Computed values

Compound & Symmetry & Case & Method & Remark & Result \\
\hline
Pt & Fm-3m & Sb on Pt's site at the top of the slip by 1/6[11-2] on (111) & DFT (r2SCAN) & - & net atomic charge of Sb from Bader analysis, site nearest the fault plane 1.10 e; nearest-neighbor distance of Sb on the site nearest the fault plane 2.775 Å; Bader charge on Sb in the bulk-like region far from the fault 1.13 e; distance between Sb and its closest neighboring atom, far from the fault 2.796 Å; relaxation volume far from the fault 4.4 Å3 \\
4H-SiC & - & rhodium atom occupying a silicon lattice site ($\mathrm{Rh_{Si}}$), 4H polytype, charge 0, spin 1/2, on the hexagonal site of Si, about Cs symmetry, nucleus: Si with 4 C at 1.86 to 1.88 Å, 3.12 Å from the atom with the most spin & PBEsol on HSE06 geometries & the isotropic part lacks core polarization & ²⁹Si Fermi contact term -19.9 MHz; anisotropic ²⁹Si hyperfine constant b (A∥ = a + 2b) -1.27 MHz \\